Ba3Ca(11-20) surface in P-6m2, 8.4 Å film / DFT-PBEsol (remark: doubtful: a label or description may not fit the structure that was computed) / electronic DOS in a window of about ±0.2 eV centered on the Fermi energy 1.569 states/eV per atom
Sc4C3 in I-43d / r2SCAN+SOC / electron effective mass 0.20 m_e
Bi4MoWO12 in Cm / DFT-r2SCAN (remark: doubtful) / electron effective mass 4.49 m_e
Pt4PdNi5 in P4/mmm / DFT-PBEsol / calculated band gap 0.00 eV